Computed values

## In2GaAs2Sb (Cm), (010) surface, 8.6 Å film
PET-OMat-S+D3(BJ) (machine-learned potential) results
surface energy: 0.61 J/m²

## SnGe₇Si₂ (Cm), neutral Ge_Sn, calculated in a cell of 40 atoms
GFN1-xTB (tight binding) results
density of states within about 0.4 eV of the Fermi level: 0.075 states/eV per atom

## (0 0 1) rutile germanium dioxide surface, film thickness 8.7 Å
PBE+rVV10L results
ionization potential: 7.03 eV

## WSeTe (P3̄m1), two-dimensional crystal, 1-layer
HSE06@PBE results
computed smallest direct gap: 2.016 eV

## GaAlNAs (P3m1)
BLYP results
density of states within about 0.4 eV of the Fermi level: 0.081 states/eV per atom

## SnSiO₄ (Cmmm), N_O (3-fold site), on 1 of 16 sublattice sites
PBE results
remark: doubtful: it includes the strain energy of another functional's geometry
substitution energy: 4.50 eV

## (112̄0) Cs₃HBr₂ surface (P6̄m2), film thickness 4.9 Å
HSE06@PBE results
computed smallest direct gap: 3.573 eV

## potassium platinum sulfide K₂PtS₂ (Immm), (0 1 0) surface plane, film thickness 10.3 Å
PBE results
remark: doubtful: it includes the strain energy of another functional's geometry
surface energy: 0.53 J/m²

## silver nitrite (AgNO₂) (Imm2), two-dimensional crystal, 2 ML
rev-vdW-DF2 results
cleavage energy: 0.36 J/m²

## PbSnSe₂Te (R3m), neutral Pb_Sn, calculated in a cell of 35 atoms
rVV10 results
mean outward shift of the defect site's first shell of neighbours: 0.131 Å
largest shift of a host atom: 0.171 Å

## Ga₂CO (P3m1), neutral Vac_Ga (next to 3 C and 1 O), calculated in a cell of 36 atoms
PBEsol results
remark: doubtful: the average over energy may be far from the value at the Fermi level itself, and can even change the other way
density of states within about 0.4 eV of the Fermi level: 0.127 states/eV per atom

## cadmium tin oxide Cd₂Sn₃O₈ (C2/m)
PBE results
remark: doubtful
mean electronic relative permittivity: 4.475
long-wavelength refractive index (mean over directions): 2.115